Calculated properties

Within HSE06, Cu_Si in silicon (Si) (charge -2, spin 1/2, about Cs symmetry, nucleus: Si with 4 Si at 2.36 Å, 7.54 Å from the atom with the most spin, mean of 2 alike) (remark: the isotropic part lacks core polarization) is found to have a ²⁹Si a_iso of -17.4 MHz and an anisotropic ²⁹Si hyperfine constant b (A∥ = a + 2b) of -2.42 MHz.

Within r2SCAN on HSE06 geometries, B_C in 3C-silicon carbide in No. 216 (3C polytype, charge 0, spin 1/2, about C1 symmetry, nucleus: Si with 3 C at 1.87 to 1.88 Å and 1 B at 2.02 Å, 2.02 Å from the atom with the most spin) (remark: the isotropic part lacks core polarization) is found to have a ²⁹Si a_iso of -44.1 MHz and an anisotropic ²⁹Si hyperfine constant b (A∥ = a + 2b) of -22.3 MHz.